First-principles data

compound, symmetry, case, theory, remark, result
PbC12N4H10Br2, "P-1, No. 2", "S-on-N substitution, Wyckoff 2i, at 0.49 0.56 0.47 in direct coordinates", r2SCAN+rVV10 with HSE06 band edges, further charges may be stable, N_unpaired (q = +1) 0.00; N_unpaired (q = 0) 1
norsethite BaC2MgO6, "R-3c, No. 167", Ba self-interstitial, r2SCAN with HSE06 band edges, further charges may be stable, N_unpaired (q = +2) 0.00; N_unpaired (q = +1) 1; N_unpaired (q = 0) 0.00